Calculated properties

Q: What does DFT (LDA) give for yttrium-doped wurtzite Al0.75Sc0.25N (16.7% of cation sites) ((0001) layer biaxially strained by -2%, one Al28Sc12Y8N48 quasirandom cell, no configurational averaging) (remark: the same calculation in r2SCAN+rVV10 missed its lab check)?
A: The optical permittivity perpendicular to c is 5.68 and the optical permittivity along c is 5.87.

Task: estimate the transition-state theory on RPBE//r2SCAN+rVV10 result for the etch step (*O)3SiF + HF(g) → (*O)2SiF2 + *OH (HF breaking the Si-O back bond, with a neighbouring group of the surface as the proton's relay) on amorphous SiO2 with 1.4 × 10¹⁴ free OH groups/cm² (1.45 nm² slab cell, reaction at the Si with starting bonds of 1.58 Å to F and 1.62, 1.64 and 1.66 Å to O, of which the 1.62 Å one is cleaved) (remark: r2SCAN+rVV10 missed its lab check on barriers; one patch of a glass that a learned potential made; one site of one small amorphous model; the surface is metastable, as it has a lower form).
Answer: log10 of the rate of crossing the barrier in s⁻¹ (from the gas at 1 Torr, per free site, 25 °C) -25.1, log10 of the rate of crossing the barrier in s⁻¹ (from the gas at 1 Torr, per free site, 250 °C) -13.3 and log10 of the rate of crossing the barrier in s⁻¹ (from the gas at 1 Torr, per free site, 600 °C) -6.9

Task: estimate the HSE06+rVV10 on r2SCAN+rVV10 geometries result for isolated Na atom on substrate-free 1T-SnS2 single layer with a cross-layer S vacancy pair on nearest-neighbour top and bottom sites (remark: the same calculation in r2SCAN+rVV10 missed its lab check; a site away from the opening is lower).
Answer: binding energy (at its deepest site, against the free atom, positive if bound) 2.19 eV and energy relative to an adatom on the pristine sheet (at its deepest site) 0.01 eV

Q: What does r2SCAN (VASP) give for Al substituting for Si at an intrinsic stacking fault (ISF) on (111) in Si (Fd-3m, no. 227) (net charge 0, dopant plus its carrier, as at high doping levels)?
A: The relaxation volume (far from the fault) is 5.2 Å³.

Q: What does ωB97M-V//ωB97X-D3(BJ) give for the gas-phase dissociation ReO3F⁺ → ReO3⁺ + F (remark: not checked against measurements)?
A: The dissociation energy at 0 K is 3.85 eV.

Q: What does one-shot HSE06 on r2SCAN+rVV10 orbitals and geometries give for a Pca2_1 ZrO2 (011) slab in vacuum (8 cation layers) (polar axis c, in-plane lattice relaxed, with areas as cut, with 1 × (OH⁻ added on the positive face and H⁺ added on the negative face) per 38 Å² cell) (remark: not checked against measurements; rough, as the bare film leaves this phase)?
A: The energy change from the bare film (per pair of charges put on the faces, taking up H2O, negative if favorable) is 0.704 eV.

Task: estimate the transition-state theory on rev-vdW-DF2//r2SCAN+rVV10 result for the reaction O-H* + MoOF4 → O-MoOF3* + HF at a full inhibitor layer of acetic acid (bound by AcOH + OH* → C2H3O2* + H2O; 5.4 per nm²), less one molecule per cell, on amorphous Al2O3 surface bearing 7.2 OH groups per nm² (at a gas pressure of 10 Pa, in a 1.11 nm² simulation cell) (remark: not checked against measurements; one patch of a glass that a learned potential made; the reference layer relaxed to a lower form; the slab has a lower form; with estimated vibrations).
Answer: Arrhenius activation energy of the reaction from the adsorbed state (400 °C) 1.70 eV, log10 of the rate constant of the reaction from the adsorbed state in s⁻¹ (400 °C) 0.5, log10 of the reverse rate constant in s⁻¹ (400 °C) 9.1 and log10 of the reaction probability per collision (400 °C) -11.3

Task: estimate the DFT (PBEsol) result for B3-type AlN with B at 16.7% cation-site occupancy (relaxed lattice parameters and positions (zero stress), one Al40B8N48 SQS, no configurational averaging) (remark: not checked against measurements).
Answer: energy relative to the wurtzite phase 38.6 meV per formula unit

Task: estimate the DFT (r2SCAN) result for a Ga atom (bonded to 4 O; 3.24 Å from the defect) at an O vacancy holding one H (charge +1; as H on metal; the missing O was bonded to 1 In and 2 Ga; nearest metals Ga at 1.8 Å, Ga at 2.2 Å, In at 2.3 Å, In at 3.2 Å and Ga at 3.2 Å) in amorphous In-Ga oxide (In:Ga = 3:1) (remark: such values missed their lab check; a learned potential made the glass).
Answer: quadrupole coupling C_Q of ⁷¹Ga 20.4 MHz and field-gradient asymmetry η 0.43

Q: What does binary-encounter-Bethe (BEB) theory on Hartree-Fock orbitals with an ωB97M-V threshold give for gaseous CF3COMe (name: 1,1,1-trifluoroacetone) (remark: not checked against measurements)?
A: The total electron-impact ionization cross section at 100 eV is 9.29 Å², the total electron-impact ionization cross section at 200 eV is 8.36 Å², the total electron-impact ionization cross section at 500 eV is 5.43 Å² and the total electron-impact ionization cross section at 1000 eV is 3.43 Å².

Q: What does LAK + Boltzmann transport with a constant mean free path give for Pb3Li8 (R-3m, no. 166) (DFT-r2SCAN optimised crystal structure) (remark: the same calculation in r2SCAN missed its lab check; so anisotropic that a polycrystal's value can lie far from the mean)?
A: The ordinary weak-field Hall coefficient at 295 K (negative if electron-like) (field along a) is 0.384 ×10⁻¹⁰ m³/C, the ordinary weak-field Hall coefficient at 295 K (negative if electron-like) (field along c) is 5.09 ×10⁻¹⁰ m³/C and the ordinary weak-field Hall coefficient at 295 K (negative if electron-like) (averaged over directions) is 1.95 ×10⁻¹⁰ m³/C.

Task: estimate the PBEsol (partly with r2SCAN force constants) + T-matrix and Boltzmann transport result for a S_{O} center in B1 MgO (charge state q = 0) (remark: the same calculation in r2SCAN missed its lab check).
Answer: threshold defect concentration (lowering the lattice thermal conductivity at 300 K by 10%) 3.2e+19 cm⁻³ and threshold defect concentration (lowering the lattice thermal conductivity at 300 K by 50%) 6.4e+20 cm⁻³

Task: estimate the DFT (PBEsol) result for wurtzite AlN with Mg on 16.7% of the cation sites and Ta on 8.33% of the cation sites ((0001) film at 0% biaxial strain, one quasi-random Al36Mg8Ta4N48 cell) (remark: not checked against measurements).
Answer: static permittivity perpendicular to c (at fixed strain) 9.06 and static permittivity along c (at fixed strain) 11.14

Task: estimate the ωB97M-V//ωB97X-D3(BJ) result for the polar dissociation of an isolated PbF4 molecule to PbF3⁺ and F⁻ by electron impact (remark: not checked against measurements).
Answer: thermochemical threshold energy at 0 K 10.60 eV

Task: estimate the HSE06 on r2SCAN+rVV10 geometries result for HfO2 (Pca2₁) (epitaxially strained to the (011) plane of the polar phase at +1% biaxial strain, in its own lowest-energy orientation) (remark: not checked against measurements).
Answer: energy relative to the polar Pca21 film 0.0 meV per formula unit

Q: What does DD-PBE0 on HSE06 geometries give for a V_{Ga}-Al_{Ga} pair in ZnGaInO4 (P2/m, no. 10) (Ga and Zn ordered in rows, charge -2, spin 1/2, about Cs symmetry, nucleus: Al with 5 O at 1.81 to 1.91 Å, part of the defect, 1.83 Å from the atom with the most spin) (remark: the isotropic part lacks core polarization)?
A: The isotropic ²⁷Al hyperfine coupling a is -28.0 MHz and the axial ²⁷Al hyperfine coupling b (A∥ = a + 2b) is 0.92 MHz.

Task: estimate the optB88-vdW//rev-vdW-DF2 result for H_ad on Pt(111) (remark: the same calculation in rev-vdW-DF2 missed its lab check).
Answer: formation energy (against H2(g)) -0.38 eV

Task: estimate the ωB97M-V/SMD//B3LYP-D4 result for hydrolysis of the Si–O bond in Si(OH)3-OZr(OH)3 (zirconium silicate cluster model) by water in aqueous solution (extra explicit H2O: 3, medium: pure water, mechanism: associative) (remark: this method missed its lab check; the change with temperature is unreliable; the metal has fewer neighbors than in many solids, so may react far more easily than its film; the metal may hold too few waters; forms with a further bridge, which can be much lower, were left out).
Answer: Gibbs energy barrier at 80 °C (largest rise from the reactants or any minimum reached first) 79.8 kJ/mol, log10 of the Eyring rate per bond in s⁻¹ (80 °C, in pure water) 1.1, Gibbs energy barrier at 160 °C (largest rise from the reactants or any minimum reached first) 83.0 kJ/mol and log10 of the Eyring rate per bond in s⁻¹ (160 °C, in pure water) 2.9

Q: What does r2SCAN+rVV10 give for an inhibitor layer of trichloro(propyl)silane (bound by Si(nPr)Cl3 → SiC3H7Cl2* + Cl*) on Cu(111) (clean surface) (supercell area 1.48 nm², surface density 0.7 molecules per nm²)?
A: The fraction of the surface covered by the molecules' van der Waals spheres is 0.36, the diameter of the widest opening is 6.8 Å and the mean height of the molecules' top atoms above the surface is 5.0 Å.

Task: estimate the HSE06 on r2SCAN geometries result for an O atom (bonded to 2 Ga and 1 Zn; 2.80 Å from the defect) at an O vacancy holding one H (charge -1; as H on metal; the missing O was bonded to 3 Ga; nearest metals Ga at 1.3 Å, Ga at 2.0 Å, Ga at 2.4 Å, Ga at 3.0 Å and Ga at 3.5 Å) in amorphous Ga-Zn oxide (Ga:Zn = 5:1) (remark: such values missed their lab check; a learned potential made the glass; metals trap two of the electrons, and in HSE06 such forms are almost never as stable as charge +1).
Answer: quadrupole coupling C_Q of ¹⁷O 5.15 MHz

Task: estimate the transition-state theory with Eckart tunneling on ωB97M-V//ωB97X-D3(BJ) result for the gas-phase reaction Ru(C2H5)Cp(CO)2 + HOSiH2OSiH2OH → Ru(OSiH2OSiH2OH)Cp(CO)2 + C2H6 (second reactant: a molecular model of a pair of neighbouring silanols; surface modeled: silica) (remark: not checked against measurements; a proton relay through the neighboring OH wasn't searched, and can be far lower; a lower saddle may exist).
Answer: log10 of the reaction probability per collision (100 °C, high-pressure limit) -25.0, log10 of the reaction probability per collision (200 °C, high-pressure limit) -21.3, log10 of the reaction probability per collision (300 °C, high-pressure limit) -18.9 and log10 of the reaction probability per collision (400 °C, high-pressure limit) -17.2

Q: What does DFT (r2SCAN) give for an H on metal at an O vacancy holding one H (charge -1; with two electrons trapped on metals) in amorphous InGaZnO_x (In/Ga/Zn molar ratio 5/1/3) (remark: such values missed their lab check, which had only other elements; a learned potential made the glass; most sites may ionize in a larger cell; most sites are probably less stable than at charge +1)?
A: The size of the quadrupole coupling C_Q of ²H (mean over 6 sites) is 0.065 MHz, the size of the quadrupole coupling C_Q of ²H (lowest of 6 sites) is 0.035 MHz, the size of the quadrupole coupling C_Q of ²H (highest of 6 sites) is 0.086 MHz and the scatter (1σ) of the size of the quadrupole coupling C_Q of ²H (over 6 sites) is 0.022 MHz.

Q: What does harmonic transition-state theory on rev-vdW-DF2 give for CH2C(C)NC(a) → CH2CC(a) + CN(a), CoSi(100), Co/Si termination (remark: this method missed its lab check on barriers)?
A: The log10 of the forward rate constant in s⁻¹ (200 °C) is 3.8, the log10 of the forward rate constant in s⁻¹ (300 °C) is 5.7, the log10 of the forward rate constant in s⁻¹ (400 °C) is 6.9 and the log10 of the backward rate constant in s⁻¹ (300 °C, per site at unit coverages) is 8.6.

Q: What does RPBE + dilute-defect thermodynamics give for an Al_{i} center in AlMo3 (Pm-3n, no. 223) (Al-Mo dumbbell on the Mo site, approximately along ⟨011⟩) (remark: not checked against measurements)?
A: The effective (Arrhenius) formation energy at 300 °C (stoichiometric crystal) is 6.60 eV, the effective (Arrhenius) formation energy at 300 °C (0.2 at.% excess Al) is 5.67 eV and the effective (Arrhenius) formation energy at 300 °C (0.2 at.% excess Mo) is 7.53 eV.

Q: What does optB88-vdW//r2SCAN+rVV10 give for the reaction PhCOOH → C7H5O2* + H* (by O-H scission, opening one of the surface's Si-N bonds; PhCOOH = benzoic acid) on non-crystalline Si3N4 with 4.3 surface NH2 and 4.3 surface NH per square nanometer (1.16 nm² surface unit cell) (remark: not checked against measurements; its edge-sharing tetrahedra may be unusually reactive; one patch of a glass that a learned potential made; the slab has a lower form)?
A: The reaction energy (from the separated reactants to the adsorbed products) is -1.47 eV.

Task: estimate the ωB97M-V//ωB97X-D3(BJ) result for AsClBr2⁺ → Cl⁺ + AsBr2 in the gas phase (remark: not checked against measurements).
Answer: dissociation energy at 0 K 6.14 eV

Q: What does DFT (LDA) give for tetragonal (P42/nmc) Hf0.5Zr0.5O2 with La on 6.25% of the cation sites, Ge on 3.12% of the cation sites and compensating vacancies on 1.56% of the O sites (stress-free, one quasi-random Zr15Hf14La2GeO63 cell) (remark: the same calculation in r2SCAN+rVV10 missed its lab check)?
A: The mean static permittivity (at fixed strain) is 35.1, the lowest principal static permittivity (at fixed strain) is 23.6, the middle principal static permittivity (at fixed strain) is 39.2 and the highest principal static permittivity (at fixed strain) is 42.5.

Task: estimate the LC-ωPBE-D3(BJ)/SMD//B3LYP-D4 with no outer waters result for the aqueous equilibrium [HfCl2(H2O)5]²⁺ + Cl⁻ ⇌ [HfCl3(H2O)5]⁺ (remark: the same calculation in ωB97M-V/SMD missed its lab check; the method's mean absolute error on like measurements is 8.8 log units).
Answer: log10 of the binding constant at 25 °C 6.8

Q: What does DFT (r2SCAN) give for interstitial H atom in the vicinity of the a-Al2O3/a-InGa3Zn2O8 interface (d = 2.6 Å from interface 1 into a-Al2O3, bonding: 1 O (q = +1), 1 Al (q = -1)) (remark: one site in one model; the same calculation in HSE06 missed its lab check)?
A: The effective correlation energy U (charge 0) is -3.22 eV.

Q: What does r2SCAN+rVV10 give for hexagonal wurtzite Al0.67Sc0.33N with 2.08% anion-site P doping (relaxed lattice parameters and positions (zero stress), one Al32Sc16PN47 SQS, no configurational averaging)?
A: The mean Born effective charge of P (perpendicular to c) is -1.82 e and the mean Born effective charge of P (along c) is -2.74 e.

Q: What does DFT (PBEsol) give for TiO2:Sc (rutile, 2 Sc_Ti + 1 V_O in 8 f.u.) (lowest-energy configuration found, (110) film under +2% biaxial strain, space group Cm, ideal rutile axes with a ≤ b) (remark: the same calculation in PBEsol on the r2SCAN+rVV10 structure missed its lab check; for one orientation of the dopants)?
A: The optical permittivity along a is 5.88, the optical permittivity along b is 5.88 and the optical permittivity along c is 6.58.

Task: estimate the r2SCAN ΔSCF result for an O atom (bonded to 2 Si at 1.66 to 1.68 Å and 1 Ti at 2.41 Å; 2.3 Å into the amorphous SiO2 from the electrode's outer plane) in a stack of amorphous layers of HfO2 and SiO2 between TiN(001) contacts with 1.7 × 10¹⁴ cm⁻² of additional oxygen (remark: atoms' shifts narrowly missed their lab check; one small model of the interface; the shift's zero is unsure by a few tenths of an eV; includes this model's interface dipole).
Answer: core-level O 1s binding-energy shift (relative to the mean line 3 to 5.5 Å from the metal in the amorphous HfO2) 1.71 eV